Calculated properties

Within the Bethe-Salpeter equation (on r2SCAN's bands, from G0W0's gap), SiO(SO3) (space group P21/c) (gap: G0W0) is found to have a calculated photon energy of the first bright exciton (counted from G0W0's gap) of 5.96 eV. ordered LiMg0.5Hg0.375Cd0.125P (space group P-4) was studied in r2SCAN meta-GGA, where its shear modulus equals 41 GPa and its Young's modulus equals 100 GPa. Within r2SCAN+rVV10, Os3AgB2 (space group P-6m2) is found to have a net magnetic moment of 0.0 μB per atom. CuAl2S4 (space group Fd-3m) was studied in r2SCAN meta-GGA (remark: the magnetic order is undecided), where its largest atomic moment equals 0.15 μB, its magnetisation equals 0.00 T, its size of the spin polarisation at Fermi level equals 0.00 % and its lead of parallel spins over the best other order equals -1 meV per magnetic atom. Within HSE06 hybrid DFT, ZrSnO4 (space group Cmmm) is found to have a formation energy of -2.6 eV per atom. Within r2SCAN, from the optical spectrum, C54 titanium digermanide is found to have a plasma energy of the free electrons of 5.01 eV. ScZr2Nb5Cu4 (space group P4/mmm) was studied in r2SCAN meta-GGA, where its volume equals 17 Å³ per atom. Mg3CdPo4 (space group Pmn21) (temperature: 300) was studied in Boltzmann equation in PET-MAD, on a structure that the potential relaxed and DFT didn't, where its share of the lattice thermal conductivity that is tunnelling between modes at 300 K by the Boltzmann equation in a learned potential equals 2.28 %, its share of the heat-carrying phonons' scattering that is by four-phonon collisions at 300 K by the Boltzmann equation in a learned potential equals 16.3 %, its free path beyond which half of the heat is carried at 300 K by the Boltzmann equation in a learned potential equals 135.8 nm, its lattice thermal conductivity along a at 300 K by the Boltzmann equation in a learned potential equals 3.73 W/(m K), its lattice thermal conductivity along b at 300 K by the Boltzmann equation in a learned potential equals 3.66 W/(m K) and its lattice thermal conductivity along c at 300 K by the Boltzmann equation in a learned potential equals 4.32 W/(m K). Within r2SCAN meta-GGA, Pd2S (space group P42/nnm) is found to have a density of 7.45 g/cm³, an energy above competing phases of 196 meV/atom, a cohesive energy of 3.86 eV/atom and a states at Fermi level of 0.57 per eV per atom. ZnSn2Br6 (space group Cm) was studied in r2SCAN meta-GGA, where its density equals 3.99 g/cm³, its energy above competing phases equals 40 meV/atom and its cohesive energy equals 2.64 eV/atom. WBO3 (space group R-3c) (temperature: 300) was studied in HSE06 hybrid DFT, where its share of the heat-carrying phonons' scattering that is by four-phonon collisions at 300 K by the Boltzmann equation in HSE06 equals 3.0 % and its free path beyond which half of the heat is carried at 300 K by the Boltzmann equation in HSE06 equals 74.7 nm. Within the Bethe-Salpeter equation (on r2SCAN's bands), BaNbO2N (space group P4mm) (gap: G0W0) is found to have a binding energy of the lowest singlet exciton by the Bethe-Salpeter equation of 0.301 eV, a separation of the first bright exciton from the lowest singlet of 175 meV, a separation of the lowest singlet from the first that isn't dark of 175 meV, a total oscillator strength of the first bright exciton of 0.32 per nm³, a best-polarised oscillator strength of the first bright exciton of 0.5 per nm³ and a height of the lowest singlet exciton above the lowest triplet of 43.5 meV. Within r2SCAN+U, HfTi2O3 (space group P-6) is found to have a net magnetic moment of 0.0 μB per atom. Within r2SCAN+rVV10, BiMg2AlTe2(01-14) surface (space group P3m1) is found to have a surface energy of 0.5 J/m². Within Boltzmann equation in r2SCAN+U, K2NiO2 (space group I4/mmm) (temperature: 300) (remark: without scattering by spins) is found to have a mean lattice thermal conductivity in r2SCAN+U at 300 K of 3.64 W/(m K), a lattice thermal conductivity in its worst direction at 300 K by the Boltzmann equation in r2SCAN+U of 3.17 W/(m K) and a ratio of the best direction's lattice thermal conductivity to the worst's at 300 K by the Boltzmann equation in r2SCAN+U of 1.45. ZnHfN2 (space group P3m1) was studied in HSE06 hybrid DFT, where its calculated least direct gap equals 3.69 eV, its density equals 9.33 g/cm³ and its energy above competing phases equals -45 meV/atom.